Crystal	Space group	Functional	Remark	Formation energy from the elements [eV/atom]
tetragonal ScTiNi4Al2	P4/mmm	r²SCAN	-	-0.65
hexagonal Hf2CAs	P6_3/mmc	r²SCAN	-	-1.13
monoclinic InGa2Al2N5	Cm	r2SCAN+rVV10+SOC	doubtful: it includes the strain energy of another functional's geometry	-0.94
trigonal Pb7Ge9	P3m1	GGA-PBEsol	-	0.30